Computed values

We ran HSE06 on monoclinic Zn3SbI3 (space group Pm) and found that its calculated largest energy gap near the Fermi level is 1.842 eV and its calculated E_LUMO − E_HOMO is 1.842 eV.

We ran SOGGA on Au2Pd3Sn2 (space group C2/m) (remark: doubtful: it includes the strain energy of another functional's geometry) and found that its ΔHf is -0.38 eV/atom.

When the (001) orthorhombic Ta5W6Mo surface (space group Immm) (t_film = 13.5 Å) is calculated with PBEsol, the average DOS within approximately ±0.2 eV of the Fermi level is 0.696 states/eV per atom.

We ran HSE06 on the (010) monoclinic Ca5As4P4 surface (space group C2/m) (t_film = 18.1 Å) and found that its EA is 2.20 eV.

We ran HSE06+D3(BJ) on trigonal GeSeTe (space group P3m1) and found that its calculated Eg is 0.00 eV.

When rhombohedral Sn2AsTe (space group R-3m) is calculated with OFR2 (remark: doubtful: it includes the strain energy of another functional's geometry), the ΔHf is -0.14 eV/atom.

When the (100) orthorhombic Pb2SnS3 surface (space group Immm) (t_film = 4.1 Å) is calculated with HSE06, the valence band maximum below the vacuum level is 5.19 eV.

When the (001) tetragonal BaRh4Sn6 surface (space group I-42m) (t_film = 4.8 Å) is calculated with vdW-DF3-opt2, the average DOS within approximately ±0.2 eV of the Fermi level is 0.605 states/eV per atom.

When the (11-20) rhombohedral SrIrCuZn surface (space group R3m) (t_film = 4.3 Å) is calculated with mBEEF, the work function φ is 3.80 eV.

We ran PBEsol on a (101) surface slab of Zr5Ga3 (thickness of about 7 Å, with substitution of the outermost Ga by Si) and found that its average DOS within approximately ±0.2 eV of the Fermi level is 1.135 states/eV per atom.

We ran HSE12 on the (11-20) trigonal Sr2TeBr2 surface (space group P-3m1) (t_film = 4.7 Å) and found that its calculated Eg is 4.12 eV.

When a neutral Ag interstitial in Y3AgIn3Ge2 (space group P31m) (27-atom cell, from the pure elements) is calculated with PET-OMat-S (machine-learned potential), the E_f is 2.51 eV.

We ran rVV10 on monoclinic MnPSe4 (space group C2/m) and found that its lattice parameter a is 11.98 Å, its b is 3.554 Å and its c-axis lattice parameter is 6.236 Å.

We ran HSE06 on rhombohedral ordered Y2AgIn0.5Ga0.5 (space group R-3m) and found that its calculated Eg is 0.00 eV.

When orthorhombic GeSSe (space group Pmm2) is calculated with HISS, the calculated Eg is 1.48 eV.

We ran r²SCAN on the (11-20) surface of LaNiSb (space group P63/mmc) (6.5 Å film) and found that its EA is 3.45 eV.